Computed values

Q: What does rVV10 give for orthorhombic scandium(III) selenide (Pnma, orthorhombic)?
A: The lowest optical phonon at the zone centre (negative if imaginary) is 55.70 cm⁻¹.